According to HSE06 on r²SCAN geometries, an O atom (bonded to 2 In, 1 Ga and 1 Zn; to 2 In, 1 Ga and 2 Zn without the defect; 3.39 Å from the defect) at interstitial H (charge -1; as a hydroxyl; nearest metals Zn at 2.4 Å, Zn at 2.5 Å, Ga at 2.5 Å, In at 2.8 Å and Ga at 3.0 Å) in In-Ga-Zn oxide (amorphous, 2:1:3 metal atomic ratio) (remark: such values missed their lab check; a learned potential made the glass; metals trap two of the electrons, and in HSE06 such forms are almost never as stable as charge +1; includes a lasting rearrangement of the glass) has an oxygen-17 quadrupolar coupling C_Q of 0.66 MHz.
At the r²SCAN+rVV10 on rescaled rev-vdW-DF2 geometries level, Ni/Si-terminated NiSi(010) with one Si atom 1.6 Å below the surface replaced by Mo (crystal axes b, a, c in order of increasing length) (remark: the same calculation in rev-vdW-DF2 missed its lab check on pure metals; a host atom moved far off its site; metastable, as a structure with a displaced host atom lies lower) shows a Mo-for-Si substitution energy vs. solid molybdenum and silicon of 1.78 eV and a segregation energy E_seg with respect to the same type of site at a depth of 5.0 Å (negative if this site is favoured) of -1.29 eV.
According to one-shot HSE06 on r²SCAN+rVV10 orbitals and geometries, a substrate-free (100) film of beta-Ga2O3 (C2/m) made up of 6 cationic layers (indexed on a 12.2 × 3.0 × 5.8 Å cell, 2×1 cell, bare, doped with 1 Si for Ga and 1 N for O per 35 Å² cell, dopants in the outermost cation layer) (remark: not checked against measurements) has a solution energy (taking up α-cristobalite and NH3 and giving off β-Ga2O3 and H2O) of 2.333 eV per Si.
At the LAK + Landauer transport level, Ru at the Σ11 (332) symmetric tilt boundary about [1-10] in fcc Cu (taking the place of copper atoms, 3.34 solute atoms per square nanometre) (remark: the same calculation in r2SCAN missed its lab check on pure metals' clean boundaries; may not be converged) shows an excess specific resistance relative to the clean boundary of 0.215 fΩ m², an AR of 0.402 fΩ m², a mean electron reflectivity of 31.1 % and an area-normalised Landauer conductance, G/A of 0.7732 ×10¹⁵ S/m².